Calculated properties

Calculations on the band of the torsion of OH bonded to Sn (one mode per cell) at the reacting site before the step Sn-O-H* + HfCl4 → Sn-O-HfCl3* + HCl (earlier: SnCl4 binds at O-H and loses Cl as HCl, then H2O replaces the grafted group's Cl with OH, releasing HCl (three times)) on (101) surface of α-cristobalite SiO2 with 4.9 Q³ silanols/nm² (1.6 nm² cell) with PBEsol (remark: such values missed their lab check in r2SCAN+rVV10; less sure, as it couples to atoms that were held) yield a harm. freq. of 396 cm⁻¹.